{"formula": "bare β-Si3N4(0001)", "case": "Si atom (bonded to 2 C and 2 N, and to N of the surface) of intact adsorbed SiMe2(NMe2)2, coverage 0.67 per nm²", "xc": "r²SCAN on r²SCAN+rVV10 geometries", "remark": "the surface is metastable, as it has a lower form; at best metastable, as a reacted form is lower", "net Bader charge of the silicon atom in the ground state [e]": 2.85, "net Bader charge of the core-ionized silicon atom, core-hole charge included [e]": 2.04, "core-hole-induced increase in the adsorbate's Bader electron count (overestimates CT)": 0.32}